Formula	System	Functional	Remark	Result
amorphous Ga2O3	Ga atom (with a share of the trapped electrons; neighbours O at 1.86, 1.92 and 1.94 Å; nearest metal Ga at 2.41 Å; 2.48 Å from the defect) at interstitial H (charge -1; as a hydroxyl; nearest metals Ga at 2.5 Å, Ga at 2.6 Å, Ga at 2.6 Å, Ga at 2.7 Å and Ga at 3.0 Å)	HSE06 ΔSCF on r²SCAN geometries	not checked against measurements; a learned potential made the glass; metals trap two of the electrons, and in HSE06 such forms are almost never as stable as charge +1; without the cell's charged background, about 0.2 eV higher per unit of positive charge	ΔBE(Ga 2p) relative to the Ga mean in the defect-free film -0.46 eV
In-Zn-O in the amorphous phase (In:Zn at. ratio 1:2)	In atom (neighbours O at 2.14, 2.17, 2.25, 2.27 and 2.64 Å; nearest metal Zn at 2.84 Å; 1.81 Å from the defect) with the most spin in its sphere at an O vacancy (charge +1; the missing O was bonded to 2 In and 1 Zn; nearest metals Zn at 1.7 Å, In at 1.8 Å, In at 2.3 Å, In at 3.3 Å and Zn at 3.6 Å)	DFT (r2SCAN)	not checked against measurements; a learned potential made the glass; this method's Ga and In couplings were 30 to 70% too small in two measured radicals; the isotropic part lacks core polarization; this form is never the stable one in HSE06	A_iso(¹¹⁵In) 2048 MHz; smallest-magnitude principal value of the ¹¹⁵In hyperfine tensor 1977 MHz; principal ¹¹⁵In hyperfine coupling constant of intermediate magnitude 1981 MHz; A_max(¹¹⁵In) (hyperfine principal value of largest magnitude) 2187 MHz
Mo at the Σ5 (310)[001] symmetric tilt grain boundary in fcc Cu	substituting for Cu, 1.24 solute atoms per nm²	DFT (r2SCAN)	the functionals differ on the solute's moment	Mo impurity moment 1.36 Bohr magnetons
gas-phase reaction Ir(Me-amd)(CO)2 + NH3 → Ir(NH2)(CO)2 + HMe-amd	Me-amd: N,N'-dimethylacetamidinato	ωB97M(2)//PBE0-D3(BJ)	not checked against measurements; the saddle lies below the separated products; the reactants first form a complex; the barrier from the reactants' complex may be much higher	one-step enthalpic barrier at 298 K, measured from the isolated reactants -14.7 kJ/mol
reaction Al(CH3)* → Al* + CH3* on Al/Sc-terminated Al3Sc(111) precovered with 9.5 C per nm²	slab cell with a surface area of 1.16 nm²	harmonic transition-state theory on rev-vdW-DF2	this method missed its lab check on clean surfaces' barriers; the surface itself rearranges; the layer rearranges into a higher form than its reference, and a lower one may exist; the layer has a lower arrangement that the search missed; the barrier may be far too high, as the path may not begin at the reactant's lowest pose; may include a further rebuilding of the surface	log10(k_f/s⁻¹) at 200 °C 0.3; log10(k_f/s⁻¹) at 300 °C 2.5; log10(k_f/s⁻¹) at 400 °C 4.1
reaction Al(CH3CH(CH2)CH3)2(CH3CH(CH3)O)* → Al(CH3CH(CH2)CH3)2* + CH3CH(CH3)O* on Al-terminated Al3Ti(110)	-	optB88-vdW//rev-vdW-DF2	this method puts whole depositions too far uphill	reaction energy for separately adsorbed reactants and products 0.22 eV
otherwise clean Si(001)-(2×1) with all first-layer atoms being Ge	reaction SiHCl* → SiH* + Cl* (decomposition of an adsorbed fragment; the group's Cl moves to a surface Ge atom that is three or more bonds from its site) bridging neighbouring atoms of two dimers in one row (Ge and Ge), in-plane supercell area 2.36 nm²	RPBE//r²SCAN+rVV10	r2SCAN+rVV10 missed its lab check on barriers; a state with two lone dangling bonds may have a lower, spin-polarized form	activation barrier from the start of the path 1.00 eV; reverse reaction barrier 0.68 eV
bond cleavage in H2* to give 2 H* at the IrSi(011) surface terminated by Si atoms (Miller indices for b < a < c)	-	harmonic transition-state theory on optB88-vdW//rev-vdW-DF2	the same calculation in rev-vdW-DF2 missed its lab check on barriers; the saddle is mainly another motion than the bond's breaking	log10(k_f/s⁻¹) at 200 °C 6.4; log10(k_f/s⁻¹) at 300 °C 7.1; log10(k_f/s⁻¹) at 400 °C 7.7; log₁₀(k_−1/s⁻¹), reverse step, per site with θ = 1 for each reacting adsorbate, T = 300 °C 5.7; log10 of the probability of reaction per surface impingement from the gas at 300 °C -4.5